According to GW (G₀W₀@r2SCAN), cubic MgSc2O4 (Fd-3m) (start: r²SCAN) has a calculated band gap of 6.81 eV.

At the r2SCAN level, a dilute Ge solute in TcSi (Pm-3m) shows a heat of solution of Ge on Si's site of 0.19 eV, a heat of solution of Ge on Si's site at saturation of 0.37 eV and a change of volume by one atom of Ge on Si's site of 2.5 Å³.

According to r2SCAN+rVV10, monoclinic Sr9B8O2N12S5 (C2) has a volume of 16.8 Å³/atom.

According to HSE06, orthorhombic K2Zn2ZrS5 (Cmcm) has a calculated least direct gap of 1.59 eV and a calculated band gap with spin-orbit coupling of 1.56 eV.

According to HSE06+D3, monoclinic (NH4)8(ClO4)(IO4)7 (C2) has a calculated band gap with spin-orbit coupling of 4.10 eV, a density of 2.98 g/cm³ and an energy above competing phases of 352 meV/atom.

According to r2SCAN+rVV10, monoclinic ordered K0.5Na1.5BaO2 (P21/m) has a density of 4.20 g/cm³, an energy above competing phases of 30 meV/atom and a cohesive energy of 3.93 eV/atom.

At the r2SCAN level, tetragonal Hf3Os2AgBi (I4/mmm) shows a volume of 20.2 Å³/atom.

According to r2SCAN, a V_N^{0} center in tetragonal Ti13Ta2NbN16 (P4/mmm) has a change of the net moment by a vacancy of 0.00 μB.

At the r2SCAN level, the (0001) facet of rhombohedral Cu3Sc4O8 (R-3m) shows a surface energy of 0.96 J/m2.

According to r2SCAN, monoclinic Ni2SiAs (P21/c) has a density of 6.96 g/cm³, an energy above competing phases of 86 meV/atom, a cohesive energy of 4.55 eV/atom and a states at Fermi level of 0.40 per eV per atom.

At the r2SCAN level, the (109) facet of tetragonal Ta2NbW4Re2 (I4/mmm) shows a work function of 4.79 eV.

At the r2SCAN+rVV10 level, tetragonal ordered Mg0.25Zn0.75Te (I-42m) shows a shear modulus of 21 GPa and a Young's modulus of 55 GPa.